Computed values

Q: What does r²SCAN+rVV10 give for CsTlWS4 in P21/m?
A: The field gradient Vzz (W) is 3.95 ×10²¹ V/m² and the field gradient's asymmetry (W) is 0.71.

Task: estimate the DFT-r2SCAN result for CaIr4Si2 in #136.
Answer: interband ε2 (3 eV) 20 and interband ε2 (5 eV) 6.7